Calculated properties

Calculations on Ti2ZrMoSi4 in Pm, monoclinic with DFT-LDA yield a formation energy of -0.70 eV per atom.
Calculations on Ti5C2N3 in I4/mmm with PET-OMat-S (machine-learned potential) yield a formation energy of -1.45 eV per atom.
Calculations on Li2ZrMoO6 in R3 with DFT (PBE) yield a formation energy of -2.46 eV per atom.
Calculations on InAlSb2 in Pmc21 with DFT (PBEsol) yield a formation energy of -0.09 eV per atom.
With r2SCAN meta-GGA, we obtain for ordered AlP0.875Sb0.125 in R3m, rhombohedral (remark: doubtful: it includes the strain energy of another functional's geometry) a formation energy of -0.64 eV per atom.
With DFT (PBEsol), we obtain for YMnC in P4/nmm a formation energy of -0.32 eV per atom.
Calculations on TiZn in P-6m2, hexagonal with PW91 (remark: doubtful: it includes the strain energy of another functional's geometry) yield a formation energy of -0.01 eV per atom.
With DFT (PBEsol), we obtain for Ti6AlSiC4 in P-6m2 a formation energy of -0.88 eV per atom.